r2SCAN+rVV10 gives L21 Co2FeAl(100) on orthorhombic YCuS2(100), lattice match 2 a shortest distance across of 2.17 Å and an interface dipole of -0.225 eV. r2SCAN+rVV10 with HSE06 band edges gives P4/mmm TiAl(101) on Pnma SrCaSn(001) (remark: this method failed a lab check: a barrier's change between two metals on one substrate) an electron barrier of 0.439 eV and a hole barrier of 0.181 eV. DFT-r2SCAN predicts that double perovskite Ba2YBiO6 has a net magnetic moment of 0.00 μB/atom. r2SCAN+rVV10 gives Fm-3m ZrN(100) on R-3c AlF3(10-14) (remark: this method failed a lab check: work of separation) a work of separation of 1.03 J/m². r2SCAN+rVV10 gives Fm-3m YH2(111) on Pm-3m Ni3Ge(111) a work of separation of 2.46 J/m², a shortest distance across of 1.62 Å and a contact potential of -2.22 eV. DFT-r2SCAN gives Zr3Pb on a-Al2O3 (remark: a learned potential made the glass; this method failed a lab check: effective work function on HfO₂) an effective work function of 3.84 eV. r2SCAN+rVV10 with HSE06 band edges gives cubic KHgF3(100) deposited on tetragonal GeO2(100) a valence offset (film less substrate) of 1.78 eV and a conduction offset (film less substrate) of 0.193 eV. r2SCAN+rVV10 with HSE06 band edges gives P-3m1 BaMg2As2(0001) on P63/m PrBr3(10-10) (remark: 4f levels left out) a valence offset (film less substrate) of 2.99 eV and a conduction offset (film less substrate) of 0.253 eV. r2SCAN+rVV10 predicts that rhombohedral RbIO3(11-20) on tetragonal CuInSe2(101) has a work of separation of 0.547 J/m², a shortest distance across of 2.23 Å and an interface dipole of -1.47 eV. r2SCAN+rVV10 gives monoclinic In2Ge2O7(110) on rhombohedral NaErS2(0001) a work of separation of 0.479 J/m², a shortest distance across of 2.23 Å and an interface dipole of 1.93 eV. r2SCAN+rVV10 with HSE06 band edges gives F-43m NdPdBi(110) on Fd-3m Ge(110) (remark: 4f levels left out) a valence offset (film less substrate) of -0.106 eV and a conduction offset (film less substrate) of -0.564 eV. r2SCAN+rVV10 gives orthorhombic Hf3AlN(021) on cubic NaBr(100) a shortest distance across of 2.84 Å and an interface dipole of 1.86 eV. r2SCAN+rVV10 gives fcc Ag(100) on α-Mg3Sb2(10-11) a shortest distance across of 2.56 Å and an interface dipole of 1.00 eV. r2SCAN+rVV10 gives hexagonal Mg(0001) on rhombohedral RbSmO2(0001) (remark: this method failed a lab check: work of separation) a work of separation of 0.223 J/m². r2SCAN+rVV10 gives rock-salt NdSb(100) on cubic CoSi2(111) a work of separation of 1.57 J/m², a shortest distance across of 2.73 Å and a contact potential of -1.24 eV. r2SCAN+rVV10 with HSE06 band edges predicts that rhombohedral Ti5Al2C3(0001) on a hexagonal MoS2(0001) substrate (remark: this method failed a lab check: a barrier's change between two metals on one substrate) has an electron barrier of 0.520 eV and a hole barrier of 0.926 eV. DFT-r2SCAN predicts that Cu2Al3 (P-3m1) has a formation energy of -0.19 eV/atom. r2SCAN+rVV10 with HSE06 band edges gives orthorhombic AgCu2PS4(010) deposited on tetragonal CuGaS2(101) a valence offset (film less substrate) of -0.231 eV and a conduction offset (film less substrate) of 0.0790 eV. DFT-r2SCAN gives amorphous SiO2/HfO2 with a mixed-oxide dipole layer (75% Tb, 25% Po) (remark: a learned potential made the glass) an added thickness of 2.73 Å and an energy per cation from its crystalline oxide of -0.095 eV. r2SCAN+rVV10 predicts that PbFCl-type CaHBr(001) on cubic BaSnO3(100) has a work of separation of 0.301 J/m², a shortest distance across of 3.08 Å and an interface dipole of -0.213 eV. HSE06 with spin–orbit coupling predicts that Zn0.5625Mg0.4375S/ZnSe on GaAs(001) has an electron barrier from the first layer into the second of -0.338 eV, a hole barrier from the first layer into the second of -0.922 eV, a theoretical first layer's gap of 3.58 eV and a theoretical second layer's gap of 2.32 eV. r2SCAN+rVV10 predicts that Rh(001) deposited on tetragonal zirconia-type HfO2(001) has a spacing of 1.71 Å. HSE06 with spin–orbit coupling predicts that the junction between Ge and Cd0.4375Mg0.5625S0.8125Se0.1875 on a (110) Ge substrate (remark: this method failed a lab check: barrier for electrons) has an electron barrier from the first layer into the second of 0.00838 eV. DFT-r2SCAN gives Y8CN3 (0001) (R-3m) a work function of 3.84 eV. a dielectric-dependent hybrid with spin–orbit coupling predicts that the junction between PbSn0.75Hf0.25O3 and BaZrO3 on a (001) PbSn0.75Hf0.25O3 substrate (remark: this method failed a lab check: barrier for electrons) has an electron barrier from the first layer into the second of 0.620 eV. r2SCAN+rVV10 predicts that fluorite-type NiSi2(110) on monoclinic InGa3N4(010) [wurtzite (11-20)] (remark: this method failed a lab check: work of separation) has a work of separation of 1.68 J/m². r2SCAN+rVV10 with HSE06 band edges predicts that orthorhombic W2C(010) on an orthorhombic Ca2Ga2O5(010) substrate (remark: this method failed a lab check: a barrier's change between two metals on one substrate) has an electron barrier of 0.881 eV and a hole barrier of 3.12 eV. r2SCAN+rVV10 gives Fm-3m LaS(100) on I-42d CuGaTe2(110) a shortest distance across of 3.18 Å and an interface dipole of -2.27 eV. r2SCAN+rVV10 with HSE06 band edges predicts that hexagonal AuSn(10-11) on a monoclinic CuNbO3(110) substrate (remark: this method failed a lab check: a barrier's change between two metals on one substrate) has an electron barrier of 0.286 eV and a hole barrier of 1.96 eV. r2SCAN+rVV10 with HSE06 band edges predicts that tetragonal AgInS2(101) deposited on cubic PbTe(110), lattice match 2 has a valence offset (film less substrate) of -0.462 eV and a conduction offset (film less substrate) of 0.606 eV. r2SCAN+rVV10 predicts that Im-3m Li(100) on Fd-3m Bi2Ir2O7(100), fit 4 has a work of separation of 3.45 J/m², a shortest distance across of 1.76 Å and a contact potential of -1.93 eV. r2SCAN+rVV10 predicts that trigonal MgI2(0001) on hexagonal CdS(0001)A has a work of separation of 0.282 J/m², a shortest distance across of 3.36 Å and an interface dipole of -0.595 eV.